Calculated properties

When ZnO (P63mc) with Nb on 1.39% of the Zn sites (5.9×10²⁰ cm⁻³) (periodic array of neutral dopants, at the undoped r2SCAN lattice, site symmetry m, no spin-orbit coupling) is calculated with LAK on r2SCAN geometries (remark: not checked against measurements; another form is close in energy, and other methods may prefer it), the εF − εc for rigid undoped-host bands at matched electron concentration is 1.181 eV and the rigid-band density of states at the Fermi level of the undoped host at the same electron concentration is 2e+21 per eV per cm³. When H-substituted rutile GeO2 (P42/mnm) ([H] = 1.5×10²¹ cm⁻³, 2.08% of O sites) (periodic array of neutral dopants, at the undoped r2SCAN lattice, no spin-orbit coupling) is calculated with LAK on r2SCAN geometries (remark: not checked against measurements), the εF − εc for rigid undoped-host bands at matched electron concentration is 1.263 eV and the rigid-band density of states at the Fermi level of the undoped host at the same electron concentration is 2.3e+21 per eV per cm³. When anatase TiO2 (I41/amd) with Sb at 6.25% of the Ti positions and a dopant density of 1.8 × 10²¹ /cm³ (periodic array of neutral dopants, at the undoped r2SCAN lattice, no spin-orbit coupling) is calculated with HSE06 on r2SCAN geometries (remark: not checked against measurements), the EF − E_CBM of the pure host at equal electron concentration with a homogeneous compensating background charge is 0.540 eV. When Si-doped γ-InSe (space group R3m), 6.25% Si on the In sublattice, 1.1×10²¹ cm⁻³ (bulk layered crystal, periodic array of neutral dopants, site beside 3 Se and 1 In (in its layer's upper half, along z), at the undoped r2SCAN+rVV10 lattice, site symmetry 3m, no spin-orbit coupling) is calculated with r2SCAN on r2SCAN+rVV10 geometries (remark: not checked against measurements; another form is close in energy, and other methods may prefer it), the εF − εc for rigid undoped-host bands at matched electron concentration is 0.857 eV and the rigid-band density of states at the Fermi level of the undoped host at the same electron concentration is 7.6e+21 per eV per cm³. When CdS:I (wurtzite, P6₃mc) with I replacing 1.39% of the S atoms (2.8×10²⁰ cm⁻³) (periodic array of neutral dopants, at the undoped r2SCAN+rVV10 lattice, no spin-orbit coupling) is calculated with TASK on r2SCAN geometries (remark: not checked against measurements), the Fermi energy measured from the bottom of the conduction band is 0.570 eV. When In2O3 (Ia-3) with Nb on 1.56% of the In sites (4.8×10²⁰ cm⁻³) (periodic array of neutral dopants, site beside 6 O, at the undoped r2SCAN lattice, site symmetry 2, no spin-orbit coupling) is calculated with TASK on r2SCAN geometries (remark: not checked against measurements), the εF − εc for rigid undoped-host bands at matched electron concentration is 1.110 eV and the rigid-band density of states at the Fermi level of the undoped host at the same electron concentration is 1.6e+21 per eV per cm³. When In:MgZnO2 (Pmc2₁) at [In] = 6.6×10²⁰ cm⁻³, i.e. 3.12% of the Zn sites (ordered alloy, periodic array of neutral dopants, at the undoped r2SCAN lattice, no spin-orbit coupling) is calculated with TASK on r2SCAN geometries (remark: not checked against measurements), the εF − εc for rigid undoped-host bands at matched electron concentration is 0.687 eV and the rigid-band density of states at the Fermi level of the undoped host at the same electron concentration is 1.6e+21 per eV per cm³. When BP (F-43m) with Sn on 6.25% of the B sites (2.7×10²¹ cm⁻³) (periodic array of neutral dopants, at the undoped r2SCAN lattice, no spin-orbit coupling) is calculated with TASK on r2SCAN geometries (remark: not checked against measurements), the εF − εc for rigid undoped-host bands at matched electron concentration is 0.496 eV and the rigid-band density of states at the Fermi level of the undoped host at the same electron concentration is 8.7e+21 per eV per cm³. We ran LAK on r2SCAN geometries on B-site-doped BAs (F-43m) with 5.7×10²⁰ Si atoms per cm³ (1.56% of that sublattice) (periodic array of neutral dopants, at the undoped r2SCAN lattice, no spin-orbit coupling) (remark: not checked against measurements) and found that its Fermi energy measured from the bottom of the conduction band is 0.185 eV. We ran TASK on r2SCAN geometries on heavily I-doped In2O3 (Ia-3) with 1.04% substitution on the O sublattice (4.8×10²⁰ cm⁻³) (periodic array of neutral dopants, at the undoped r2SCAN lattice, no spin-orbit coupling) (remark: not checked against measurements) and found that its EF − E_CBM of the pure host at equal electron concentration with a homogeneous compensating background charge is 0.761 eV. When Zn2SnO4 (P4122), with 12.5% of Zn replaced by Ce (3.1 × 10^21 cm^-3) (periodic array of neutral dopants, site beside 4 O, at the undoped r2SCAN lattice, no spin-orbit coupling) is calculated with DFT-r2SCAN (remark: not checked against measurements), the EF − E_CBM of the pure host at equal electron concentration with a homogeneous compensating background charge is 1.935 eV. When MgZnO2 (Pmc21) with In on 6.25% of the Zn sites (1.3×10²¹ cm⁻³) (ordered alloy, periodic array of neutral dopants, at the undoped r2SCAN lattice, no spin-orbit coupling) is calculated with LAK on r2SCAN geometries (remark: not checked against measurements), the εF − εc for rigid undoped-host bands at matched electron concentration is 1.084 eV and the rigid-band density of states at the Fermi level of the undoped host at the same electron concentration is 2.3e+21 per eV per cm³.